Calculations on the a-Sc₀.₆Hf₀.₄O₁.₇/4H-SiC heterojunction with r2SCAN with hybrid band edges (remark: a learned potential made the glass) yield a hole barrier of 2.196 eV. With r2SCAN with HSE06 band edges, we obtain for largely disordered Pb3Al on amorphous ZrO2 (remark: a learned potential made the glass; doubtful) a hole barrier of 4.001 eV.